* Ta4Co4Si7 [I4/mmm, no. 139], partner: Cu(111), face: (1 1 0): r2SCAN r2SCAN work of adhesion to Cu(111) 3.02 J/m2, wetting ratio W_ad/2γ with Cu(111) (r²SCAN) 0.963